DFT results

## Pb2BeSn2Te5 (P4mm)
PET-MAD-S 1.6 (machine-learned potential) results
remark: without LO-TO splitting
highest zone-center phonon: 381 cm⁻¹

## KYS2 (R-3m), at 3 GPa
CHGNet 0.3.0+D3(BJ) (machine-learned potential) results
remark: without LO-TO splitting
highest zone-center phonon: 249 cm⁻¹